* Na₂SO₄-V, (001) in-plane biaxial strain of -1.5%: DFT-r2SCAN (remark: doubtful) hole eff. mass (directional harmonic avg.) 3.668 m₀
* CdSnBr₆, 2D slab: PBE+D3(BJ) (remark: doubtful) hole eff. mass (directional harmonic avg.) 1.423 m₀
* orthorhombic HfSnSi₂O₈ in Immm, no. 71: DFT-PBEsol hole eff. mass (directional harmonic avg.) 1.543 m₀, isotropic shear modulus μ (Hill approximation) 131.3 GPa, modulus of elasticity (Hill average) 335.0 GPa, Poisson's ratio (Hill) 0.276, polycrystalline longitudinal elastic wave velocity vl 7.992 km s⁻¹
* tetragonal MgH₂: DFT-PBE (remark: doubtful) hole eff. mass (directional harmonic avg.) 1.114 m₀
* LaCuOSe in P4/nmm: AM05 hole eff. mass (directional harmonic avg.) 0.580 m₀ [expt.: LaCuOSe (P4/nmm): hole mass 1.6 m_e (1.7e+21 carriers per cm³, 298 K, Mg-doped, degenerate p-type, epitaxial film, free-carrier absorption)]
* In2Ga5AlN8 in Cm, +4.5% biaxial strain in the (100) plane: DFT-PBE hole eff. mass (directional harmonic avg.) 0.269 m₀, energy difference ΔE with respect to the unstrained lattice 47.30 meV/atom, half-trace of the in-plane stress tensor (compression negative) 12.19 GPa
* chalcopyrite-type ZnGeP₂, +1.5% axial strain in the [001] direction: r2SCAN+D3(BJ) hole eff. mass (directional harmonic avg.) 0.211 m₀ [expt.: unstrained ZnGeP2 (I-42d): hole mass 0.5 m_e (260 to 430 K, transport)]
* monoclinic ordered In₀.₅Al₀.₅Sb in Cm, no. 8, (010) biaxial strain, ε∥ = +1.5%, ε⊥ = 0: DFT-PBEsol (remark: doubtful: the gap is so narrow that the bands may be inverted) hole eff. mass (directional harmonic avg.) 0.055 m₀
* rhombohedral LiBiTiSnO₆ in R3, no. 146, +2.25% axial strain in the [11-20] direction: DFT-PBE (remark: doubtful) hole eff. mass (directional harmonic avg.) 2.447 m₀
* monoclinic ordered In₀.₅Ga₁.₅O₃ in Cm, no. 8, (100) in-plane biaxial strain of +3.6%: vdW-DF-C09 (remark: doubtful) hole eff. mass (directional harmonic avg.) 0.568 m₀
* orthorhombic Hf₃GeO₈ in Cmmm, no. 65, under an applied pressure of 6 GPa: DFT-r2SCAN (remark: doubtful) hole eff. mass (directional harmonic avg.) 0.859 m₀
* SnGe3O8 in C2/m: DFT-PBEsol hole eff. mass (directional harmonic avg.) 1.282 m₀
* monoclinic ZrSi₃O₈ in C2, no. 5: DFT-PBE (remark: doubtful) hole eff. mass (directional harmonic avg.) 3.903 m₀
* orthorhombic ScB₅N₆ in Amm2, no. 38, in the AlB₅N₆ lattice: PBE+D3(BJ) (remark: doubtful) hole eff. mass (directional harmonic avg.) 1.142 m₀
* Hg3S2Se in C2: PBE+D3(BJ) hole eff. mass (directional harmonic avg.) 1.720 m₀
* tetragonal LiLaSb₂O₇ in I-4m2, no. 119, (001) in-plane biaxial strain of -4.5%: DFT-PBEsol hole eff. mass (directional harmonic avg.) 1.662 m₀
* trigonal GeSn₂S₃Se₃ in P3m1, no. 156: LAK hole eff. mass (directional harmonic avg.) 0.539 m₀
* TiSn₃S₈, 2D slab: rSCAN hole eff. mass (directional harmonic avg.) 0.345 m₀
* tetragonal Au₂ZnO₄ in I4₁/amd, no. 141: DFT-r2SCAN hole eff. mass (directional harmonic avg.) 1.756 m₀
* NaTlO in P63mc, +0.5% biaxial strain in the (0001) plane: WC hole eff. mass (directional harmonic avg.) 1.570 m₀
* tetragonal PbSnO₂ in P4mm, no. 99, +1.5% [110] uniaxial strain, lateral dimensions fixed: DFT (LDA) (remark: doubtful) hole eff. mass (directional harmonic avg.) 2.461 m₀
* Pb6Se5Te in P3m1: DFT-r2SCAN hole eff. mass (directional harmonic avg.) 0.324 m₀, C11 46.04 GPa, C12 49.56 GPa, C13 12.60 GPa, C33 102.6 GPa
* hexagonal ordered W₀.₅Mo₀.₅Se₂ in P-6m2, no. 187, (0001) biaxial strain, ε∥ = +1.5%, ε⊥ = 0: PBE+D3(BJ) hole eff. mass (directional harmonic avg.) 0.821 m₀, energy difference ΔE with respect to the unstrained lattice 6.008 meV/atom, half-trace of the in-plane stress tensor (compression negative) 3.268 GPa
* cubic SrTiO₃ in Pm-3m, no. 221, under an applied pressure of 7.5 GPa: DFT-PBE (remark: doubtful) hole eff. mass (directional harmonic avg.) 1.134 m₀